crystal; case; method; remark; result
a-HfO2 with an OH site density of 6.7 sites/nm²; "reaction C3H4F3S* + H* → CF3C2H4SH at a full inhibitor layer of CF3C2H4SH (bound by CF3C2H4SH + OH* → C3H4SF3* + H2O; 3.3 per nm²), lateral cell area: 1.19 nm²"; ωB97M-V//r²SCAN+rVV10; "r2SCAN+rVV10 missed its lab check on layers' densities and losses; one patch of a glass that a learned potential made"; "reaction energy (to the adsorbed products) 1.08 eV; reaction energy (to the separated products) 2.47 eV; desorption energy of the gaseous product 1.38 eV"
bare TiN(100); "reaction SiH3(NSi2H6) → SiH3* + NSi2H6* at a full inhibitor layer of aniline (bound by aniline → C6H6N* + ½ H2; 4.5 per nm²), less one molecule per cell,, 1.78 nm² cell"; optB88-vdW//r²SCAN+rVV10; not checked against measurements; reaction energy (from the separated reactants to the adsorbed products) -0.80 eV
a-SiO2 with an OH site density of 4.1 sites/nm²; "reaction O-H* + Hf(NMe2)4 → O-Hf(NMe2)3* + HNMe2 (Hf(NMe2)4 = tetrakis(dimethylamido)hafnium) at a full inhibitor layer of octylphosphonic acid (bound by OctPO3H2 + OH* → PC8H18O3* + H2O; 4.1 per nm²), less one molecule per cell,, lateral cell area: 1.45 nm²"; rev-vdW-DF2//r²SCAN+rVV10; "not checked against measurements; one patch of a glass that a learned potential made; the reference layer relaxed to a lower form; the slab has a lower form"; reaction energy (from the separated reactants to the adsorbed products) -0.35 eV